According to r²SCAN+rVV10, BaAgZnBi2 in I-4m2 has a principal component of the electric field gradient at the zinc site of 0.34 ×10²¹ V/m², an asymmetry parameter η of the Zn EFG tensor of 0.00, a size of the Zn NMR quadrupolar coupling CQ of 1.01 MHz, a highest NQR transition frequency for Zn of 0.303 MHz, a principal component of the electric field gradient at the bismuth site of 33.7 ×10²¹ V/m² and an asymmetry parameter η of the Bi EFG tensor of 0.60.